Formula	Symmetry	Case	Theory	Remark	Result
cubic ZrN	Fm3̄m, No. 225	Os solute, chemical potentials bounded by the elemental phases or spontaneous vacancy formation, competing compounds not considered	optB86b-vdW on r2SCAN geometries	the same calculation in r2SCAN missed its lab check; this route is in doubt	equilibrium activation energy for diffusion by the Zr vacancy mechanism, relative to its most stable site (Zr-rich limit) 6.54 eV; activation energy for Zr-vacancy-mediated diffusion at equilibrium under N-rich conditions, referenced to the most stable site 2.71 eV
cubic ZrC	Fm3̄m, No. 225	Au solute, chemical potentials bounded by the elemental phases or spontaneous vacancy formation, competing compounds not considered	optB86b-vdW on r2SCAN geometries	the same calculation in r2SCAN missed its lab check; this route is in doubt	equilibrium activation energy for diffusion by the Zr vacancy mechanism, relative to its most stable site (Zr-rich limit) 13.26 eV; activation energy for Zr-vacancy-mediated diffusion at equilibrium under C-rich conditions, referenced to the most stable site 9.70 eV